Simulation summary

PBEsol run on Pd3WSe5 (palladium tungsten selenide) (R3) finished: lowest Γ-point phonon frequency excluding acoustic modes (imaginary reported as negative) = 56.43 1/cm
r2SCAN+rVV10 run on Sn2S2SeTe (P3m1), on the lattice of Zr2S2SeTe finished: lowest Γ-point phonon frequency excluding acoustic modes (imaginary reported as negative) = 24.11 1/cm